Calculated properties

Formula, Symmetry, Case, Functional, Remark, Result
NaPr2OsO6, P21/c, "(11-3) surface, ending in O over 2 O", r²SCAN, 4f moments left out, moment within spheres of topmost atoms (Os) 1.19 μB
ordered Mg0.5Zn0.5Se, "Cm, monoclinic", excess electron self-trapped as a small polaron, r2SCAN+rVV10, no self-trapped carrier was found, trapping energy 0.00 eV